Calculated properties

- BaCuSi2BS7 (P3_1): HSE06 hybrid DFT computed least direct gap 2.05 eV
- Tl7CaCd12Te8F17 (Imm2): HSE06 hybrid DFT computed least direct gap 1.55 eV, computed band gap with spin-orbit coupling 1.20 eV
- SrGaGeN3 (P2_1): HSE06 hybrid DFT computed least direct gap 3.70 eV, computed band gap with spin-orbit coupling 3.68 eV
- SrCdAsF (P4/nmm): HSE06 hybrid DFT computed least direct gap 1.71 eV, computed band gap with spin-orbit coupling 1.61 eV
- PbHfO4 (P21212): HSE06 hybrid DFT computed least direct gap 2.82 eV
- Na3CuTa4O12 (Pm): HSE06 hybrid DFT computed least direct gap 2.38 eV, computed band gap with spin-orbit coupling 2.22 eV
- wurtzite ZnS (P6_3mc): HSE06 hybrid DFT computed least direct gap 3.44 eV [measured: band gap = 3.91 eV (2H, 2 K, gap at Gamma)]
- ordered Hg0.5Cd0.5S (I-42d): HSE06 hybrid DFT computed least direct gap 1.25 eV, computed band gap with spin-orbit coupling 1.24 eV